First-principles data

C6H14N4O4Te2 (space group P-1) / rVV10 (remark: doubtful) / electron effective mass 3.08 m_0